transition-state theory on r²SCAN+rVV10 (no better than guessing on published processes) gives the initial uptake of dicarbonyl(cyclopentadienyl)(ethyl)ruthenium with no inhibitor on clean Ru(0001) vs. amorphous Al2O3 with 7.2 OH/nm² (P_prec = 10 Pa) (remark: this method missed its lab check on sticking probabilities; first steps on ideal surfaces, not a film's selectivity; one patch of a glass that a learned potential made; the slab has a lower form; this approach missed its lab check on selectivity; uptake on Al2O3 may be too high; uptake on Ru(0001) may be too high) a log10 of the uptake rate on Ru(0001) over that on Al2O3 (150 °C) of 9.0, a log10 of the uptake rate on Ru(0001) over that on Al2O3 (250 °C) of 8.4 and a log10 of the uptake rate on Ru(0001) over that on Al2O3 (350 °C) of 8.0.